Computed values

At the PET-OMat-S (machine-learned potential) level, C$_{2}$GaInMn$_{6}$ in No. 225 shows a bulk modulus K of 131 GPa.
According to GGA-PBEsol, Ba3CaS4 in P4/mmm has a bulk modulus K of 48 GPa.
According to GGA-PBEsol, CaSnSe2 in P4/mmm has a bulk modulus K of 54 GPa.
At the PET-OMAD-S (machine-learned potential) level, Ga$_{3}$In$_{3}$N$_{8}$Y$_{2}$ in No. 156 shows a bulk modulus K of 135 GPa.
At the GGA-PBEsol level, Sr2SeF2 in I4/mmm shows a bulk modulus K of 55 GPa.
According to GGA-PBEsol, MoRu$_{2}$Si$_{4}$Ti in No. 6 has a bulk modulus K of 207 GPa.
According to HSE06+D3(BJ), Zr4Se3S5 in Cm has a bulk modulus K of 44 GPa.
At the BEEF-vdW level, BaCdO$_{2}$ in No. 152 shows a bulk modulus K of 64 GPa.
At the PET-MAD-S 1.6 (machine-learned potential) level, MoNb$_{2}$Pd in No. 123 shows a bulk modulus K of 183 GPa.
According to PET-MAD-S 1.6 (machine-learned potential), LiInP in P-3m1 has a bulk modulus K of 51 GPa.
According to GGA-PBEsol, MgS$_{2}$SeZn$_{2}$ in No. 119 has a bulk modulus K of 67 GPa.
At the MACE-MPA-0 (machine-learned potential) level, Al$_{2}$N$_{4}$SnZn in No. 82 shows a bulk modulus K of 173 GPa.
At the MACE-MPA-0 (machine-learned potential) level, Ag$_{3}$Ni in No. 47 (remark: doubtful: it relaxed to a cell whose proportions differ from the given one's by over 8%) shows a bulk modulus K of 98 GPa.
According to SevenNet-0 (machine-learned potential), NbPt$_{2}$Ru$_{4}$Ta in No. 139 has a bulk modulus K of 287 GPa.
According to GGA-PBEsol, In$_{2}$LaPd$_{4}$ in No. 139 has a bulk modulus K of 124 GPa.
According to GGA-PBEsol, As$_{2}$In$_{5}$NP$_{2}$ in No. 160 has a bulk modulus K of 66 GPa.
According to PET-OMAD-S (machine-learned potential), V5Ru in Cmmm has a bulk modulus K of 204 GPa.
According to GGA-PBEsol, Cr$_{2}$NbSi in No. 40 has a bulk modulus K of 231 GPa.
At the GGA-PBEsol level, Ti5Cu in Cmmm shows a bulk modulus K of 116 GPa.
At the PET-OMat-S (machine-learned potential) level, CNaP in No. 9 shows a bulk modulus K of 8 GPa.
At the GGA-PBEsol level, CdSe$_{3}$Te$_{3}$Zn$_{5}$ in No. 156 shows a bulk modulus K of 53 GPa.
At the HSE level, SnZr$_{2}$ in No. 140 shows a bulk modulus K of 113 GPa.
At the GGA-PBEsol level, HfTi3Pd2 in P4mm shows a bulk modulus K of 153 GPa.
At the r²SCAN level, SiGeC2 in P-4m2 shows a bulk modulus K of 209 GPa.